## Tl2Si2O7 (space group C2/m, #12)
r²SCAN results
calculated bandgap energy: 1.62 eV